Computed values

Calculations on AuNiPdSn (P3m1) (-2% (112̄0) biaxial strain) with DFT (PBEsol) yield a mean in-plane stress, positive in tension of -2.145 GPa.

Calculations on trigonal GeSb₄Te₇ (+2% (0001) biaxial strain, out-of-plane dimension fixed) with rVV10 yield a mean in-plane stress, positive in tension of 1.712 GPa.